First-principles data

compound, symmetry, system, expt., functional, result
sodium niobium oxide (NaNbO2), "P-6m2, hexagonal", -, -, HSE06, density 5.563 g/cm³; mean distance to the nearest neighbour 2.195 Å; lattice constant a 2.927 Å; lattice constant c 5.950 Å; mean distance from the O site to its 3 nearest neighbours 2.135 Å
Mo2NiCuAl6 intermetallic, "Amm2, orthorhombic", -, -, r2SCAN, density 5.638 g/cm³; mean distance to the nearest neighbour 2.578 Å; lattice constant a 4.369 Å; lattice constant b 4.380 Å; lattice constant c 14.65 Å; mean distance from the Mo site to its 14 nearest neighbours 2.798 Å
SbS, "C2/c, monoclinic", under 3 GPa, -, r²SCAN+D3(BJ), density 5.200 g/cm³; mean distance to the nearest neighbour 2.466 Å; mean distance from the Sb site to its 2 nearest neighbours 2.479 Å
C26H10N4O4, "P-1, triclinic", -, -, r²SCAN+D3(BJ), density 1.553 g/cm³; mean distance to the nearest neighbour 1.201 Å; lattice constant a 7.476 Å; lattice constant b 7.596 Å; lattice constant c 8.750 Å; mean distance from the O site to its 2 nearest neighbours 1.368 Å
lanthanum indium telluride (La2InTe), "R-3m, rhombohedral", -, -, r2SCAN, density 6.166 g/cm³; mean distance to the nearest neighbour 3.275 Å; lattice constant a 4.445 Å; lattice constant c 24.57 Å; shortest distance from In to another atom 3.298 Å
lithium selenide (LiSe8), "Cm, monoclinic", -, -, r2SCAN, density 3.833 g/cm³; mean distance to the nearest neighbour 2.257 Å; lattice constant a 10.49 Å; lattice constant b 9.357 Å; lattice constant c 5.769 Å; β of the conventional cell 102.2 °
V6WNb intermetallic, "P4/mmm, tetragonal", -, -, r2SCAN, density 8.500 g/cm³; mean distance to the nearest neighbour 2.635 Å; lattice constant a 4.314 Å; lattice constant c 6.114 Å; mean distance from the Nb site to its 8 nearest neighbours 2.662 Å
RuRh4Ni intermetallic, "Amm2, orthorhombic", -, -, PBEsol, density 12.12 g/cm³; mean distance to the nearest neighbour 2.609 Å; lattice constant a 4.264 Å; lattice constant b 2.674 Å; lattice constant c 13.74 Å; mean distance from the Rh site to its 12 nearest neighbours 2.646 Å
In4GeTe3, "I4/mmm, tetragonal", -, -, r2SCAN, density 6.691 g/cm³; mean distance to the nearest neighbour 2.965 Å; lattice constant a 6.103 Å; lattice constant c 12.19 Å; mean distance from the Te site to its 6 nearest neighbours 3.078 Å
L12 PdCu3, Pm-3m, +1% uniaxial strain along [001], -, r2SCAN, density 9.901 g/cm³; mean distance to the nearest neighbour 2.590 Å; shortest distance from Pd to its first shell of neighbours 2.590 Å; longest distance from Pd to its first shell of neighbours 2.608 Å; mean transverse strain -0.395 %
NaGaGeSe4, I-4, -, -, PBEsol, density 4.284 g/cm³; mean distance to the nearest neighbour 2.457 Å; lattice constant a 6.423 Å; lattice constant c 9.043 Å; mean distance from the Na site to its 4 nearest neighbours 2.905 Å
AgGaSe2, Cm, -, "AgGaSe2 (chalcopyrite, I-42d): density = 5.84 g/cm³ (X-ray)", PBEsol, density 5.585 g/cm³; mean distance to the nearest neighbour 2.438 Å